At the DD-RSH-CAM level, O vacancy in Zr3O3N2 (space group Cm) (site 2a at 0.9 0 0.55) (remark: further charges may be stable) shows a transition level ε(2+/+) measured from the VBM of 2.72 eV, a transition level ε(2+/+) measured down from the CBM of 1.87 eV, a transition level ε(+/0) measured from the VBM of 3.38 eV and a transition level ε(+/0) measured down from the CBM of 1.21 eV. At the HSE06 level, the hexagonal dilithium peroxide(10$\bar{1}$2) surface (space group #194) (O-terminated, with Li beneath, from the bulk band edges) shows an ionisation energy of 6.27 eV. According to r²SCAN, the CoInTiS$_3$(10$\bar{2}$) surface (space group #11) (terminated by S (out of TiS), with Ti (out of TiS) and InS beneath, from the bulk band edges) has an ionisation energy of 5.12 eV. At the r2SCAN with HSE06 band edges level, a magnesium-for-indium substitution (Mg$_{In}$) in ordered In$_{1.5}$Al$_{0.5}$O$_3$ (space group #148) shows a no. of unpaired electrons for defect charge +2 of 1, a no. of unpaired electrons for defect charge +1 of 0.00, a no. of unpaired electrons for defect charge 0 of 1 and a no. of unpaired electrons for defect charge -1 of 0.00.